Calculated properties

| Crystal | Space group | Case | Method | Remark | Result |
|---|---|---|---|---|---|
| Cu1 Ir1 | P4mm, tetragonal | - | r²SCAN | - | average DOS within approximately ±0.2 eV of the Fermi level 0.905 states/eV per atom; directionally averaged bare plasma frequency 5.193 eV; free-carrier plasma energy in the ab plane 5.654 eV; bare c-axis plasma frequency ωp,c 4.120 eV; orientation-averaged ρλ product 8.891 10⁻¹⁶ Ω m²; basal-plane ρλ 7.361 10⁻¹⁶ Ω m² |
| O4 Te1 Zn1 | P2/c, monoclinic | in the unit cell of ZnWO4 | HISS | without LO-TO splitting | ω_max(Γ) 849 cm-1 |
| Ga1 Hf1 Ir1 Mg1 | F-43m, cubic | - | DFT-LDA | - | V/N 16.0 Å³/atom |
| Al3 As2 In1 P2 | P-4m2, tetragonal | uniaxially strained by +1% along [110] | DD-RSH-CAM | - | computed Eg 2.01 eV |
| Al3 Cu1 Rh2 | Cmmm, orthorhombic | - | DFT-LDA | doubtful: it includes the strain energy of another functional's geometry | formation energy per atom -0.79 eV/atom |
| Hg6 S1 Se4 Te1 | Cm, monoclinic | - | PET-OMAD-S+D3(BJ) (machine-learned potential) | - | highest zone-center phonon frequency of the computed cell 259.1 cm-1; energy relative to the composition-weighted average of Hg3Se2Te and Hg3Se2S in their P3m1 forms -1.050 meV atom⁻¹ |
| Hf1 S2 Se2 Sn1 | Cm, monoclinic | uniaxially strained by -4.5% along [001] | r2SCAN+D3(BJ) | - | V/N 24.0 Å³/atom |
| Al1 Cu2 Ti1 | Fm-3m, cubic | - | PET-OMat-S (machine-learned potential) | - | lowest ω_opt(Γ) (< 0 if imaginary) 140.4 cm-1 |
| Al1 In4 N5 | R3m, rhombohedral | uniaxially strained by -4.5% along [1-100] | GFN1-xTB (tight binding) | - | lowest ω_opt(Γ) (< 0 if imaginary) 43.33 cm-1 |
| LaAlF6 | Fm-3m | - | HSE06+BSE | doubtful | ground-state direct-exciton binding energy 2.869 eV; EX (lowest bright state) 6.570 eV; 589 nm refractive index with excitonic contributions included 1.416 |
| Ga1 In1 S2 | P21/m, monoclinic | - | MACE-MPA-0 (machine-learned potential) | - | bulk modulus B 10 GPa |
| 2H-VTe2 | P63/mmc, hexagonal | - | r²SCAN | - | maximum local spin moment 1.233 Bohr magnetons |